## IrRhCuSi in F-43m, neutral Cu<sub>Rh</sub> center, calculated in a cell of 32 atoms
SCAN+rVV10 results
remark: doubtful: the average over energy may be far from the value at the Fermi level itself, and can even change the other way
density of states within about 0.4 eV of the Fermi level: 0.349 states/eV per atom

## Pd<sub>6</sub>Sn<sub>2</sub>P in P31m, neutral C<sub>i</sub> center, calculated in a cell of 27 atoms
rev-vdW-DF2 results
density of states within about 0.4 eV of the Fermi level: 0.351 states/eV per atom

## Pd<sub>5</sub>Au<sub>7</sub> in C2/m
r²SCAN results
density of states within about 0.4 eV of the Fermi level: 0.581 states/eV per atom

## Sc<sub>9</sub>In<sub>3</sub>O<sub>2</sub> in P-3m1, Br<sub>O</sub> center, site fraction 1/4
r²SCAN results
density of states within about 0.4 eV of the Fermi level: 0.894 states/eV per atom

## La<sub>6</sub>SnO<sub>12</sub> in R-3, neutral V<sub>La</sub> center, calculated in a cell of 38 atoms
GGA-PBEsol results
density of states within about 0.4 eV of the Fermi level: 1.050 states/eV per atom

## A15 Mo3Si in Pm-3n, Pb substituting for Si, 1 in 8
vdW-DF-cx results
density of states within about 0.4 eV of the Fermi level: 0.505 states/eV per atom

## Co<sub>3</sub>Ni<sub>4</sub>Al<sub>7</sub> in Pm, neutral V<sub>Al</sub> center (site 1 of 7), calculated in a cell of 28 atoms
r²SCAN results
density of states within about 0.4 eV of the Fermi level: 0.504 states/eV per atom

## Y<sub>2</sub>AuIn<sub>8</sub> in Cmmm, neutral Au<sub>Y</sub> center, calculated in a cell of 33 atoms
GGA-PBEsol results
density of states within about 0.4 eV of the Fermi level: 0.398 states/eV per atom